Calculated properties

Pd in place of one Ta atom 4.2 Å below the Si-terminated TaSi2(10-12) surface; r2SCAN+rVV10 on rescaled rev-vdW-DF2 geometries (remark: the same calculation in rev-vdW-DF2 missed its lab check on pure metals); substitution energy (Pd taken from solid Pd, Ta returned to solid Ta) 2.09 eV
β-Si3N4(0001) with 6.0 F and 6.0 NH per nm², one impact of a neutral 25 eV Ar atom, incident along the normal, aimed at a point 0.1 Å from the highest Si atom, on a line that passes 0.93 Å from F 1.1 Å above the top and 0.10 Å from Si 0.1 Å below the top, slab at 0 K; r2SCAN molecular dynamics (remark: not checked against measurements; one trajectory, not a mean); kinetic energy of the reflected Ar 2.81 eV; share of its energy that the reflected Ar keeps 11.2 %; exit angle of the reflected Ar (from the normal) 12 degrees; scattering angle of the reflected Ar (from its incident direction) 168 degrees
[Y(C6H4O2)(OH)(H2O)5] in water, dodecahedral, singlet, ligand bound by 2 phenolic O; ligand, in any protonation state: catecholate; ωB97M-V/SMD//B3LYP-D4 with 12 explicit outer waters; total intrinsic atomic orbital charge on the outer waters -0.08 e
a 4-atom Re cluster on θ-TaN(0001), with a full layer of NH in the places of the next N, lowest form found, unreacted with the surface; PBEsol (remark: the same calculation in r2SCAN+rVV10 missed its lab check; rests on an intact structure that is metastable against reacting with the surface; an idealized termination); binding energy per atom against isolated adatoms (positive if bound) 1.24 eV; energy to detach one atom as an isolated adatom 0.77 eV; energy per atom relative to the bulk metal 3.48 eV; binding energy per atom against free atoms (positive if bound) 5.31 eV; energy to split into adsorbed clusters of 2 and 2 atoms 2.56 eV
reaction Ni(acac)2(g) + 6 (CH3)2NNH2(g) → Ni(s) + 3 C2H2(g) + 12 HCN(g) + 4 CO(g) + 22 H2(g), acac: acetylacetonate; RPBE//rev-vdW-DF2 (remark: this method missed its lab check, putting depositions too far uphill); electronic reaction energy 26.56 eV; reaction free energy with each gas at 1 bar (200 °C) -2.28 eV; reaction free energy with each gas at 1 bar (300 °C) -7.05 eV; reaction free energy with each gas at 1 bar (400 °C) -11.87 eV
bare anatase TiO2(101), F atom (bonded to Ti of the surface) of reacted SiF4 (split into F3Si (on O and Ti) and F (on Ti)), coverage 0.86 per nm²; r2SCAN on r2SCAN+rVV10 geometries (remark: other products may be lower); Bader charge of F (ground state) -0.61 e; Bader charge of F (with the core hole, counting its charge) 0.04 e; adsorbate's gain of Bader electrons with the core hole (which overstates the charge transfer) 0.33
amorphous Ta2N with one added La atom, inserted into the largest voids, then relaxed, average over sites; RPBE on r2SCAN geometries (remark: the same calculation in r2SCAN missed its lab check; a learned potential made the glass; other atoms move most in some hops; an estimate, as the glass settled further at some sites; single hops understate the barrier to diffusion); solution energy at the easiest hop's saddle (against bulk La) 3.27 eV
Al2Ca (Fd-3m), interstitial O next to a vacancy of Ca; r2SCAN; relaxation volume (192-site supercell) 3.5 Å³; distance from the defect atom to the nearest Al atom 1.81 Å; distance from the O defect atom to the center of the vacant site 3.25 Å; Bader charge of the O defect atom -1.77 e
reaction NiCp(NO)* → Ni(NO)* + (Cp)* on Si-terminated NiSi2(111) precovered with 7.8 Cl per nm², periodic surface cell of 1.15 square nanometres; harmonic transition-state theory on r2SCAN+rVV10//rev-vdW-DF2 (remark: the same calculation in rev-vdW-DF2 missed its lab check on clean surfaces' barriers; the surface itself rearranges; the layer rearranges into a higher form than its reference, and a lower one may exist; any barrier to entering the layer is left out; only an estimate, as no saddle converged; may be too fast, as any rise to the separated fragments isn't counted); log10 of the reaction probability per collision from the gas (300 °C, if the layer doesn't block it) -13.6
single B atom inserted into amorphous Ti42Si8N50, in one cell, at the most stable site, with nearby atoms Si 1.91, Si 1.98, Ti 2.16, Ti 2.28, Ti 2.34, Ti 2.35 Å away, without zero-point energy; r2SCAN (remark: not checked against measurements; a learned potential made the glass); solution energy at the most stable site (per atom, from α-rhombohedral B) -1.20 eV
ZnO:Ca (25 cat%), layered hexagonal structure with the layers fixed flat, Zn36Ca12O48 SQS supercell, one configuration, coherent with wurtzite (0001) at +1% biaxial strain; PBEsol (remark: not checked against measurements); energy relative to the wurtzite film 130.9 meV per formula unit
zinc-blende ZnS, phosphorus-for-sulfur substitution (P_S), total magnetic moment 0 μB for q = +3 and 1 μB for q = +2; r2SCAN (remark: it has rearranged away from the named sites; one charge is never the lowest (negative U); one vibration describes it poorly; one charge would lose its carrier to a band; from an extrapolated curve; such barriers missed their lab check, and real ones can be far lower); classical capture barrier from the configuration-coordinate curves (electron capture at charge +3) 0.44 eV; Marcus capture barrier (electron capture at charge +3) 0.30 eV; Marcus capture barrier (hole capture at charge +2) 0.75 eV